{"compound": "gas-phase reaction Ga(Me-amd)3 + H2O → Ga(OH)(Me-amd)2 + HMe-amd", "system": "Me-amd: N,N'-dimethylacetamidinato", "method": "ωB97M-V//PBE0-D3(BJ)", "remark": "not checked against measurements; the saddle lies below the separated products; the reactants first form a complex; the barrier from the reactants' complex may be much higher", "GTS − ΣG(separated reactants) at 298 K and 1 bar, one step [kJ mol⁻¹]": 7, "GTS − ΣG(separated reactants) at 500 K and 1 bar, one step [kJ mol⁻¹]": 44, "GTS − ΣG(separated reactants) at 700 K and 1 bar, one step [kJ mol⁻¹]": 80}